Simulation summary

When C13H6F3I2N in P212121 (at 6 GPa) is calculated with DFT (r2SCAN), the calculated smallest direct gap is 1.819 eV.
When Se2Cl in C2/m, #12 is calculated with B1WC, the calculated smallest direct gap is 1.791 eV.
We ran evGW0@r2SCAN on Na2ZnSnSe4 in I-42m, #121 (at 1 GPa) and found that its calculated smallest direct gap is 3.277 eV.
When Sb4Ta2O11 in P-1, #2 (ε_biax = -1.5% in the (001) plane) is calculated with AM05, the calculated smallest direct gap is 2.582 eV.
When CSe2 in P4_2/mnm, #136 is calculated with evGW@r2SCAN, the calculated smallest direct gap is 4.858 eV.
When Sn2Zn2SeTe3 in P3m1 is calculated with DFT (r2SCAN), the calculated smallest direct gap is 0.895 eV.
We ran evGW@r2SCAN on Au2HPSe4 in P1, #1 and found that its calculated smallest direct gap is 2.857 eV.
When a freestanding sheet of ordered SnSe0.75Te0.25 is calculated with GW (G₀W₀@r2SCAN), the calculated smallest direct gap is 2.073 eV.
When C12F8N4S2 in C2/m, #12 is calculated with HISS+SOC, the calculated smallest direct gap is 1.720 eV.
We ran DSH on C2H6Cl5TaSe in Cmc2_1, #36 and found that its calculated smallest direct gap is 4.686 eV.
Measurements on unstrained Ar (solid, Fm-3m) find a band gap of 14.16 eV (4.2 K, exciton absorption series limit). We ran DFT (LDA) on face-centered cubic Ar (ε_biax = -0.8% in the (111) plane) and found that its calculated smallest direct gap is 8.397 eV.
We ran DFT-PBEsol on Ba3Zr2O7 in Immm, #71 (constrained to the Ba3Ti2O7 lattice) and found that its calculated smallest direct gap is 3.360 eV.
We ran hybrid DFT (HSE06) on Au2HgGeS3Se in Cm (remark: doubtful: it relaxed to a cell whose proportions differ from the given one's by over 8%) and found that its calculated smallest direct gap is 1.516 eV and its hole mass (harmonic mean over directions) is 0.530 m_e.
When Sc2VAsO8 in I-4, #82 is calculated with DFT-PBEsol, the calculated smallest direct gap is 2.577 eV.
When ZnCdGe2P2As2 in C2, #5 (strained +1.5% in shear between [010] and [100]) is calculated with DFT (LDA), the calculated smallest direct gap is 0.335 eV.
We ran HSE06+D3 on CO2 in R-3m, #166 (at 1.5 GPa) (remark: doubtful: two programs disagree under rVV10) and found that its calculated smallest direct gap is 9.433 eV.
When In4AlAsSb4 in R3m (-1.5% biaxial strain in the (0001) plane) is calculated with r2SCANh, the calculated smallest direct gap is 0.183 eV.
When Ga3Al3Sb2PAs3 in Cm, #8 (uniaxial strain ∥ [100]: -3%) is calculated with evGW0@PBEsol, the calculated smallest direct gap is 1.623 eV.
When Rb4BeAsP in R3m, #160 (constrained to the Cs4BeAsP lattice) is calculated with hybrid DFT (HSE06), the calculated smallest direct gap is 1.204 eV and the hole mass (harmonic mean over directions) is 2.156 m_e.
We ran hybrid DFT (HSE06) on cubic pyrochlore Pb2Ta2O7 and found that its calculated smallest direct gap is 2.620 eV.
We ran hybrid DFT (HSE06) on TlGaF6 in R-3, #148 (constrained to the InGaF6 lattice) and found that its calculated smallest direct gap is 5.028 eV.
We ran DFT (r2SCAN) on Bi2WO6 in Aea2, #41 (ε_biax = -4.5% in the (001) plane, all other strains zero) and found that its calculated smallest direct gap is 2.144 eV.
We ran hybrid DFT (HSE06) on YbAsO4 in I41/amd (-1.5% uniaxial strain along [001]) (remark: 4f levels left out) and found that its calculated smallest direct gap is 6.082 eV, its hole mass (harmonic mean over directions) is 2.643 m_e, its energy relative to the unstrained cell is 2.737 meV/atom and its uniaxial stress, positive in tension is -4.555 GPa.
We ran hybrid DFT (HSE06) on BeZnTe2 in I-42d, #122 and found that its calculated smallest direct gap is 2.863 eV.
We ran HSE06+D3 on orthorhombic SiS2 in Ibam (-4.5% biaxial strain in the (010) plane) and found that its calculated smallest direct gap is 4.480 eV, its median energy of the optical transitions is 8.866 eV, its energy relative to the unstrained cell is 23.59 meV/atom and its mean in-plane stress, positive in tension is -3.266 GPa.
When CuAg3Hg2Si2S8 in P1, #1 is calculated with evGW0@r2SCAN, the calculated smallest direct gap is 1.339 eV.
When C6H11F6N2P in P2_1/c, #14 is calculated with DFT (LDA), the calculated smallest direct gap is 4.825 eV.
We ran r2SCAN+rVV10 on TaNbO5 in Pm and found that its calculated smallest direct gap is 2.852 eV.
When Na3PSe4 in Pmn2_1, #31 is calculated with SOGGA11-X, the calculated smallest direct gap is 4.564 eV.
We ran DD-r2SCANH on KCl3 in R-3m, #166 and found that its calculated smallest direct gap is 6.098 eV.
When K2CdSiTe4 in Fmm2 (+2.25% biaxial strain in the (010) plane) is calculated with hybrid DFT (HSE06), the calculated smallest direct gap is 1.557 eV, the hole mass (harmonic mean over directions) is 0.614 m_e, the energy relative to the unstrained cell is 4.298 meV/atom and the mean in-plane stress, positive in tension is 0.879 GPa.
We ran HSE06+D3 on C4H4N2O3 in P-1 (at 3 GPa) and found that its calculated smallest direct gap is 3.723 eV.